Simulation summary

At the PBEsol level, strontium hafnium iodide (SrHfI$_2$) [P$\bar{3}$m1, no. 164] shows a volume per atom of 28 Å³/atom.